Task: estimate the GGA-PBEsol result for a neutral Hg-on-Zr antisite in ZrHgS2 (R-3m) (28-atom cell).
Answer: computed widest gap in the density of states around EF 0.368 eV and computed gap between the highest occupied and lowest unoccupied levels 0.368 eV

Task: estimate the MEAM (force field) result for the (100) surface of Ag2Cu3 (P4/mmm) (6.9 Å film).
Answer: γ_surf 1.2 J/m²

Q: What does HSE give for nickel replacing vanadium in A15 V₃Pd (1 in 24)?
A: The mean density of states in a window of roughly ±0.4 eV centred on EF is 0.782 states/eV per atom.

Q: What does HSE give for a neutral silicon-site vacancy (site 2 of 4) in ordered Sn₀.₆Si₀.₄ (Cm) (30-atom cell, Si-rich) (remark: doubtful: it includes the strain energy of another functional's geometry)?
A: The ΔEf is 2.2 eV.